Simulation summary

Within HSE, BaMgH3F (Cmcm) is found to have a calculated band gap of 2.7 eV. V5Ge2Si (I4/mcm) was studied in r²SCAN, where its calculated band gap equals 0.0 eV. LiUBrF4 (C2/m) was studied in HSE, where its calculated band gap equals 3.2 eV. KNaSnF6 (Pna21) was studied in HSE, where its calculated band gap equals 7.9 eV.